First-principles data

- UO5S (P21/m): r2SCAN+rVV10 volume per atom 14.7 Å³/atom
- SnICl (P21/c): rev-vdW-DF2 density 4.90 g/cm³
- Zr2MgCaN4 (R3m): r²SCAN ion-clamped dielectric constant (r²SCAN) 7.55
- Tc3UC (Pm-3m), wavelength: 633, thickness: 10: PBEsol average 400–700 nm optical absorption per particle volume for a small spherical nanoparticle in water 9.4 μm² per μm³, average 700–1350 nm optical absorption per particle volume for a small spherical nanoparticle in water 2.7 μm² per μm³, imaginary part of the interband dielectric function averaged over 800–2500 nm 58.3
- Ba2PbO3 (P-1): HSE06 calculated direct band gap 2.99 eV
- InMg2RbCl6 (P21/m): HSE06+D3 calculated band gap E_g 4.38 eV
- uranyl bromide (Cmmm): r2SCAN+rVV10 total magnetic moment per atom 0.00 Bohr magnetons per atom
- Mo2P3 (Cmc21): r²SCAN total magnetic moment per atom 0.00 Bohr magnetons per atom
- PdSrAs (P63/mmc): r²SCAN volume per atom 23.7 Å³/atom
- NaPo6Te2 (P-3m1): r²SCAN calculated band gap E_g 0.00 eV
- HgSr2 (I4/mmm): anisotropic Eliashberg theory in PBEsol superconducting transition temperature from anisotropic Eliashberg theory 0.0 K
- AuSrP (Pnma): r2SCAN+rVV10 density 6.88 g/cm³, formation energy ΔE_cp relative to the most competing phases 118 meV atom⁻¹, E_coh 4.03 eV atom⁻¹
- K2TlInTe4 (I-42m): r2SCAN+rVV10 wavenumber of the softest optical phonon 40 cm-1, maximum zone-center phonon frequency with LO-TO splitting 181 cm-1
- KIrS2 (P63/mmc), temperature: 300: Boltzmann equation in PET-MAD, on a structure that the potential relaxed and DFT didn't MLIP-BTE fraction of phonon thermal conductivity arising from intermode tunneling at 300 K 0.0 %, τ_4ph⁻¹/τ_tot⁻¹ for heat-carrying phonons at T = 300 K (machine-learned potential, Boltzmann equation) 14 %, thermal-conductivity-weighted median phonon mean free path at 300 K from the BTE with a machine-learning interatomic potential 85.4 nm
- B1 thorium monoselenide: phonons alone in PBEsol, at 300 K electron λ_mfp(300 K) 9.1 nm
- Os6Sc2C (Fm-3m), wavelength: 633, thickness: 10: r²SCAN average 700–1350 nm optical absorption per particle volume for a small spherical nanoparticle in water 3.8 μm² per μm³, imaginary part of the interband dielectric function averaged over 800–2500 nm 59.5